2H-SnS2 in P-3m1, sheet, 2 layers
functional: PBE+D3(BJ)
average nearest-neighbor distance: 2.580 Å
separation of the outermost nuclei along the surface normal: 8.794 Å
average layer-to-layer distance: 5.831 Å

ferroelectric LiNbO$_3$ in R3c, (11$\bar{2}$0) facet, t$_{film}$ = 7.8 Å
functional: GGA-PBE
average nearest-neighbor distance: 1.879 Å
geometric slab thickness excluding atomic radii: 8.146 Å
minimum interatomic distance: 1.769 Å

ordered Cs$_{0.5}$Na$_{0.5}$Cl in R$\bar{3}$m, (11$\bar{2}$0) facet, t$_{film}$ = 11.1 Å
functional: GGA-PBE
average nearest-neighbor distance: 2.934 Å
geometric slab thickness excluding atomic radii: 9.748 Å
minimum interatomic distance: 2.705 Å

intermetallic AlCu in P4/mmm, (110) facet, t$_{film}$ = 11.8 Å
functional: GGA-PBEsol
average nearest-neighbor distance: 2.562 Å
geometric slab thickness excluding atomic radii: 10.11 Å
minimum interatomic distance: 2.506 Å

Al$_2$AsBi in R3m, (11$\bar{2}$0) facet, t$_{film}$ = 8.4 Å
functional: LDA
average nearest-neighbor distance: 2.509 Å
geometric slab thickness excluding atomic radii: 7.489 Å
minimum interatomic distance: 2.432 Å

nickel sulfide (Ni$_3$S$_2$), (10-11) film, roughly 12 Å in thickness, outermost Ni sites occupied by Mg
functional: GGA-PBE
average nearest-neighbor distance: 2.261 Å
separation of the outermost nuclei along the surface normal: 11.84 Å
first-neighbor distance from a substitutional site to the film's host atoms: 2.447 Å

L12 MnPt$_3$ in Pm$\bar{3}$m, (111) facet, t$_{film}$ = 4.5 Å
functional: GGA-PBEsol
average nearest-neighbor distance: 2.693 Å
geometric slab thickness excluding atomic radii: 2.272 Å
minimum interatomic distance: 2.684 Å

Ge$_2$Sc$_2$Se$_5$ in P$\bar{3}$m1, sheet, 1 ML
functional: rev-vdW-DF2
average nearest-neighbor distance: 2.720 Å
separation of the outermost nuclei along the surface normal: 12.82 Å
lattice parameter along the a axis: 3.917 Å

ordered TiSi$_{0.5}$Ge$_{0.5}$ in Cmmm, (010) facet, t$_{film}$ = 4.3 Å
functional: GGA-PBEsol
average nearest-neighbor distance: 2.610 Å
geometric slab thickness excluding atomic radii: 2.191 Å
minimum interatomic distance: 2.582 Å

GeSSeSn in Pmc2$_1$, (110) facet, t$_{film}$ = 5.8 Å
functional: GGA-PBEsol
average nearest-neighbor distance: 2.465 Å
geometric slab thickness excluding atomic radii: 5.485 Å
minimum interatomic distance: 2.376 Å

tantalum carbide (Ta$_2$C), (10-10) film, roughly 11 Å in thickness, outermost Ta sites occupied by W
functional: GGA-PBEsol
average nearest-neighbor distance: 2.131 Å
separation of the outermost nuclei along the surface normal: 9.065 Å
first-neighbor distance from a substitutional site to the film's host atoms: 2.041 Å

molybdenum cobalt sulfide (Mo$_2$CoS$_4$) in C2/m, (001) facet, t$_{film}$ = 10.8 Å
functional: GGA-PBE
average nearest-neighbor distance: 2.271 Å
geometric slab thickness excluding atomic radii: 10.46 Å
minimum interatomic distance: 2.108 Å